Calculated properties

ReMoTaSe6 (Cm, No. 8); HSE06+D3; calculated band gap E_g: 1.1 eV
In3Hf2Mg (P4/mmm, No. 123), (110) surface, film thickness 8.8 Å; vdW-DF3-opt1; calculated band gap E_g: 0.0 eV
Pt5P2 (C2/c, No. 15), (001) surface, film thickness 11.0 Å; LDA; calculated band gap E_g: 0.0 eV
InCu2Ca (Pmma, No. 51), (001) surface, film thickness 21.5 Å; HISS; calculated band gap E_g: 0.0 eV